indium (I4/mmm, #139), (101) facet, 12.9-Å-thick slab / DFT-PBEsol (remark: doubtful) / average nearest-neighbor distance: 3.163 Å